Simulation summary

| formula | method | remark | highest zone-center phonon frequency [cm⁻¹] |
|---|---|---|---|
| hcp Os | PBEsol | without LO-TO splitting | 221 |